Simulation summary

At the r2SCAN level, In$_{4}$Al$_{2}$Sb$_{3}$As$_{3}$ (space group P$\bar{4}$m2, tetragonal) ((001) biaxial strain, ε = +2.4%) shows a reflectance at 589 nm of 37.41 %, a refractive index at 193 nm of 0.921 and an extinction coefficient at 193 nm of 2.284.
At the PBEsol level, rhombohedral V$_{2}$O$_{3}$ (+1% biaxial strain in (11$\bar{2}$0), no Poisson relaxation) (remark: doubtful) shows a reflectance at 589 nm of 51.75 %, a refractive index at 589 nm of 2.130, an extinction coefficient at 589 nm of 2.804, a refractive index at 193 nm of 2.418 and an extinction coefficient at 193 nm of 1.183.
According to OFR2, Cd$_{3}$SnS$_{3}$Te (space group Amm2, orthorhombic) has a reflectance at 589 nm of 35.11 %, a refractive index at 589 nm of 3.258, an extinction coefficient at 589 nm of 1.397, a refractive index at 193 nm of 1.364 and an extinction coefficient at 193 nm of 1.637.
According to TM, YCoIn$_{5}$ (space group P4/mmm, tetragonal) has a reflectance at 589 nm of 65.64 %, a refractive index at 589 nm of 3.734, an extinction coefficient at 589 nm of 4.590, a refractive index at 193 nm of 0.685 and an extinction coefficient at 193 nm of 2.248.
According to PBEsol, TaP (space group Cmcm, orthorhombic) ((001) biaxial strain, ε = -2%) has a reflectance at 589 nm of 53.89 %, a refractive index at 589 nm of 3.635, an extinction coefficient at 589 nm of 3.170, a refractive index at 193 nm of 2.350 and an extinction coefficient at 193 nm of 2.620.
According to PBEsol, Ba$_{3}$GeO$_{4}$ (space group P4/mmm, tetragonal) has a reflectance at 589 nm of 21.80 %, a refractive index at 589 nm of 2.717, an extinction coefficient at 589 nm of 0.283, a refractive index at 193 nm of 1.545 and an extinction coefficient at 193 nm of 0.797.
According to PBEsol, V$_{5}$RhCd$_{2}$ (space group P$\bar{4}$m2, tetragonal) has a reflectance at 589 nm of 61.67 %, a refractive index at 589 nm of 3.129, an extinction coefficient at 589 nm of 3.950, a refractive index at 193 nm of 0.991 and an extinction coefficient at 193 nm of 2.016.
At the r2SCAN level, Sn$_{2}$PN$_{3}$ (space group P2$_{1}$, monoclinic) shows a reflectance at 589 nm of 35.69 %, a refractive index at 589 nm of 3.483, an extinction coefficient at 589 nm of 1.252, a refractive index at 193 nm of 2.166 and an extinction coefficient at 193 nm of 1.980.